| crystal | case | functional | remark | result |
|---|---|---|---|---|
| vacuum-separated Hf0.5Zr0.5O2 (101) slab containing 12 cation planes and constructed from the non-centrosymmetric orthorhombic structure (space group Pca2_1) | polar axis along c, alternating Hf and Zr planes, clean surfaces | PBEsol on r2SCAN+rVV10 geometries | not checked against measurements; includes the effect of the field from its faces' net charge; it may have no barrier to the lower form; only metastable | surface excess energy per unit area relative to the parent crystal, averaged over both sides 1.946 J m⁻²; energy with respect to the bulk monoclinic (P21/c) phase 427.7 meV per cation |
| vacuum-separated HfO2 (011) slab containing 8 cation planes and constructed from the non-centrosymmetric orthorhombic structure (space group Pca2_1) | polar axis: c, cell: 1x2 (74 Å²), positive face: F⁻ added, negative face: F replaces O, 3 of each per cell | r2SCAN+rVV10 | not checked against measurements; includes the effect of the field from its faces' net charge; it may have no barrier to the lower form; only metastable | surface excess energy per unit area, averaged over the top and bottom surfaces and referenced to the crystal and free HF and H2O at 0 K 1.014 J m⁻²; total energy referenced to the monoclinic (P21/c) bulk crystal and isolated HF and H2O at T = 0 K 338.5 meV per cation; ΔE above the lowest-energy configuration found for the same film 15 meV per cation |
| a free-standing (011) film of 8 cation layers cut from polar orthorhombic (Pca21) ZrO2 | polar axis c, with 3 × (O added as a peroxide) on each face per 38 Å² cell | r2SCAN on r2SCAN+rVV10 geometries | not checked against measurements; includes the effect of the field from its faces' net charge | surface excess energy per unit area relative to the parent crystal and gaseous O2 at 0 K, averaged over both sides 2.262 J m⁻²; ΔE vs. bulk m-phase (P21/c) and free O2 at 0 K 717.5 meV per cation |